We ran LDA on rock salt Ga0.75Sc0.25N with compensating vacancies on 4.17% of the cation sites and compensating vacancies on 4.17% of the N sites (stress-free, one quasi-random Ga34Sc12N46 cell) (remark: the same calculation in HSE06 missed its lab check) and found that its calculated band gap (counting any defect levels) is 1.6 eV.
We ran r2SCAN+rVV10 on the 180° domain wall on (010) in polar orthorhombic (Pca21) Hf0.5Zr0.5O2 (with the tetragonal pattern reversed and the polar layers in register, which is locally Pbca, cations ordered in planes that alternate along c, at +1% biaxial strain across the polar axis) (remark: not checked against measurements) and found that its calculated band gap (of a single domain, on the supercell's k-mesh) is 4.5 eV, its calculated band gap (with the walls, on the supercell's k-mesh) is 4.4 eV, its valence band edge relative to a single domain's is -0.01 eV and its conduction band edge relative to a single domain's is -0.07 eV.
When Nd-doped layered hexagonal AlN (8.33% of cation sites, layers held flat) (stress-free, one quasi-random Al44Nd4N48 cell) is calculated with PBEsol (remark: the same calculation in HSE06 missed its lab check; 4f levels left out), the calculated band gap (counting any defect levels) is 2.4 eV.
When wurtzite AlN with Sc on 50% of the cation sites ((0001) film at +1% biaxial strain, one quasi-random Al24Sc24N48 cell) is calculated with HSE06 on r2SCAN+rVV10 geometries (remark: this method missed its lab check), the calculated band gap (counting any defect levels) is 3.1 eV.
When zinc and tantalum co-doped GaN, rocksalt phase, at 16.7% and 8.33% of the cation sites, respectively (stress-free, one quasi-random Ga36Zn8Ta4N48 cell) is calculated with PBEsol (remark: the same calculation in HSE06 missed its lab check), the calculated band gap (counting any defect levels) is 0.9 eV.
When perovskite SrTiO3:La,Ga (1 La_Sr + 1 Ga_Ti per 8 f.u.) (one quasi-random cell, stress-free, space group P1) is calculated with PBEsol (remark: not checked against measurements), the calculated band gap is 2.1 eV.
When polar orthorhombic (Pca21) ZrO2 with Y on 12.5% of the cation sites and compensating vacancies on 3.12% of the O sites ((111) film at +2% biaxial strain, one quasi-random Zr28Y4O62 cell) is calculated with HSE06 on r2SCAN+rVV10 geometries (remark: not checked against measurements; the polar phase is strongly distorted; a more distorted form of the stress-free polar phase is lower), the calculated band gap (counting any defect levels) is 5.0 eV.
When polar orthorhombic HfO2 (space group 29) with cation-site Y at 6.25% and compensating O vacancies on 1.56% of the O sublattice ((111) film at +1% biaxial strain, one quasi-random Hf30Y2O63 cell) is calculated with r2SCAN+rVV10 (remark: not checked against measurements), the calculated band gap (counting any defect levels) is 3.9 eV.
When V,N-codoped monoclinic HfO2 (P21/c) with V on 3.12% of cation sites and N on 1.56% of anion sites (stress-free, one quasi-random Hf31VO63N cell) is calculated with HSE06 (remark: not checked against measurements), the calculated band gap (counting any defect levels) is 4.0 eV.
We ran HSE06 on tetragonal (P42/nmc) ZrO2 with La on 6.25% of the cation sites, Y on 6.25% of the cation sites and compensating vacancies on 3.12% of the O sites (stress-free, one quasi-random Zr28La2Y2O62 cell) (remark: not checked against measurements) and found that its calculated band gap (counting any defect levels) is 5.6 eV.
We ran PBEsol on Sn-doped orthorhombic Pbcn ZrO2 with 18.8% of cation sites doped (stress-free, one quasi-random Zr26Sn6O64 cell) (remark: not checked against measurements) and found that its calculated band gap (counting any defect levels) is 3.8 eV.
We ran HSE06 on r2SCAN+rVV10 geometries on polar orthorhombic (Pca2_1) HfO2, Y on 3.12% of cation sites, Sc on 3.12% of cation sites, compensating O vacancies on 1.56% of O sites (stress-free, one quasi-random Hf30YScO63 cell, uniform polarization reversal with the polar and spacer layers swapping roles) (remark: another path to the same state is lower) and found that its calculated band gap (at the transition state) is 5.3 eV.
When P21/c HfO2 with 6.25% of the cations replaced by In, charge-balanced by O vacancies at 1.56% site concentration (clamped to the polar phase's (001) plane at -2% biaxial strain, in its own lowest orientation, one quasi-random Hf30In2O63 cell) is calculated with HSE06 on r2SCAN+rVV10 geometries (remark: not checked against measurements), the calculated band gap (counting any defect levels) is 5.0 eV.
We ran PBEsol on antipolar orthorhombic (Pbca) ZrO2 with Sc on 6.25% of the cation sites and compensating vacancies on 1.56% of the O sites (stress-free, one quasi-random Zr30Sc2O63 cell) (remark: not checked against measurements) and found that its calculated band gap (counting any defect levels) is 3.5 eV.
When polar orthorhombic HfO2 (space group 29) with cation-site Sc at 6.25% and compensating O vacancies on 1.56% of the O sublattice ((111) film at +3% biaxial strain, one quasi-random Hf30Sc2O63 cell) is calculated with PBEsol (remark: not checked against measurements), the calculated band gap (counting any defect levels) is 3.7 eV.
We ran HSE06 on r2SCAN+rVV10 geometries on zinc blende Al0.83Sc0.17N with Y on 2.08% of the cation sites (stress-free, one quasi-random Al39Sc8YN48 cell) (remark: this method missed its lab check) and found that its calculated band gap (counting any defect levels) is 4.1 eV.
When cation-deficient wurtzite ZnO with 2.08% of cation sites vacant to compensate Ti on 2.08% of cation sites (stress-free, one quasi-random Zn46TiO48 cell) is calculated with HSE06 (remark: this method missed its lab check), the calculated band gap (counting any defect levels) is 2.5 eV.
When layered hexagonal (held flat) AlN with Ca on 12.5% of the cation sites and Zr on 12.5% of the cation sites (stress-free, one quasi-random Al36Ca6Zr6N48 cell) is calculated with r²SCAN (remark: the same calculation in HSE06 missed its lab check), the calculated band gap (counting any defect levels) is 1.5 eV.
When ZrO2 in the monoclinic P21/c phase with cation-site fractions of 3.12% Al and 3.12% Ga and a compensating O-site vacancy fraction of 1.56% (stress-free, one quasi-random Zr30AlGaO63 cell) is calculated with HSE06 (remark: not checked against measurements), the calculated band gap (counting any defect levels) is 5.3 eV.
We ran HSE06 on Mg/Zr co-substituted wurtzite-type AlN with cation fractions x_Mg = 12.5% and x_Zr = 12.5% and the dopants successively filling adjacent cation planes normal to [0001] (stress-free, Al36Mg6Zr6N48 cell) (remark: this method missed its lab check) and found that its calculated band gap (counting any defect levels) is 3.3 eV.
We ran rev-vdW-DF2 with spin-orbit coupling on an antiparallel-stacked PtS2 bilayer in the AbC AcB configuration (sites lettered from the bottom, anions in capitals) (remark: not checked against measurements) and found that its calculated band gap is 1.0 eV.
When zb-GaN:Sc with Sc on 50% of cation sites (stress-free, one quasi-random Ga24Sc24N48 cell) is calculated with r2SCAN+rVV10 (remark: the same calculation in HSE06 missed its lab check), the calculated band gap (counting any defect levels) is 3.1 eV.
We ran PBEsol on ZrO2:Sn (Pca2₁, Sn on 3.12% of cation sites) (stress-free, one quasi-random Zr31SnO64 cell) (remark: not checked against measurements) and found that its calculated band gap (counting any defect levels) is 3.6 eV.
When polar orthorhombic (Pca21) HfO2 with Sr on 3.12% of the cation sites and compensating vacancies on 1.56% of the O sites ((001) film at +1% biaxial strain, one quasi-random Hf31SrO63 cell, uniform polarization reversal with the polar and spacer layers swapping roles) is calculated with HSE06 on r2SCAN+rVV10 geometries, the calculated band gap (at the transition state) is 5.2 eV.
We ran HSE06 on Pca2₁ ZrO2 with Si on 6.25% of cation sites, the dopants filling neighbouring cation planes one after another along b (stress-free, Zr30Si2O64 cell) (remark: not checked against measurements) and found that its calculated band gap (counting any defect levels) is 5.5 eV.
We ran HSE06 on r2SCAN+rVV10 geometries on ZrO2:Ge (Pca2₁, Ge on 6.25% of cation sites) ((111) film at +2% biaxial strain, one quasi-random Zr30Ge2O64 cell, uniform polarization reversal with oxygen crossing the cation planes, through Pbcm) (remark: the polar phase is strongly distorted) and found that its calculated band gap (at the transition state) is 5.0 eV.
We ran HSE06 on r2SCAN+rVV10 geometries on Gd-doped layered hexagonal Al0.75Sc0.25N (8.33% of cation sites, layers held flat) (stress-free, one quasi-random Al32Sc12Gd4N48 cell) (remark: this method missed its lab check; 4f levels left out) and found that its calculated band gap (counting any defect levels) is 2.7 eV.
We ran HSE06 on r2SCAN+rVV10 geometries on tetragonal (P42/nmc) HfO2 with La on 6.25% of the cation sites and compensating vacancies on 1.56% of the O sites (clamped to the polar phase's (111) plane at -2% biaxial strain, in its own lowest orientation, one quasi-random Hf30La2O63 cell) (remark: not checked against measurements; the tetragonal cell is distorted, and is tetragonal only on average) and found that its calculated band gap (counting any defect levels) is 5.8 eV.
When P21/c ZrO2 with 3.12% of the cations replaced by Cd, charge-balanced by O vacancies at 1.56% site concentration (stress-free, one quasi-random Zr31CdO63 cell) is calculated with HSE06 on r2SCAN+rVV10 geometries (remark: not checked against measurements), the calculated band gap (counting any defect levels) is 5.0 eV.
When polar orthorhombic HfO2 (space group 29) with cation-site Ni at 9.38% and compensating O vacancies on 4.69% of the O sublattice (stress-free, one quasi-random Hf29Ni3O61 cell) is calculated with r²SCAN (remark: not checked against measurements), the calculated band gap (counting any defect levels) is 1.9 eV.
We ran HSE06 on r2SCAN+rVV10 geometries on 12.5 cation% Ce-substituted m-phase ZrO2 (P21/c) with sequential dopant filling of contiguous cation layers stacked along the a direction of the polar phase (stress-free, Zr28Ce4O64 cell) (remark: not checked against measurements) and found that its calculated band gap (counting any defect levels) is 3.9 eV.
When wurtzite AlN with Sc on 16.7% of the cation sites ((0001) film at -3% biaxial strain, one quasi-random Al40Sc8N48 cell, uniform polarization reversal through the layered hexagonal structure) is calculated with HSE06 on r2SCAN+rVV10 geometries, the calculated band gap (at the transition state) is 3.4 eV.